Simulation summary

When NaYbS₂ (sodium ytterbium sulfide) (#166) (-1% uniaxial deformation along [0001]) is calculated with PBEsol (remark: 4f levels left out), the calculated smallest direct gap is 3.141 eV.

We ran r2SCAN on ordered Na₀.₅Li₀.₅Pd₃ (#12) (under biaxial strain of -1% in the (001) plane) and found that its lattice constant a is 8.777 Å, its lattice constant b is 3.846 Å, its lattice constant c is 7.857 Å, its density is 9.296 g/cm³, its mean distance to the nearest neighbour is 2.711 Å and its shortest distance from Li to its first shell of neighbours is 2.685 Å.

We ran PBE on AuAg intermetallic (#187) and found that its density of states within about 0.2 eV of the Fermi level is 0.292 states/eV per atom, its mean Fermi velocity is 12.81 10⁵ m/s and its energy relative to the R-3m structure is -14.62 meV/atom.

When Zr₂NbGe₆ (zirconium niobium germanide) (#21) (using the Ta₂NbGe₆ cell parameters) is calculated with LDA, the density of states within about 0.2 eV of the Fermi level is 0.274 states/eV per atom.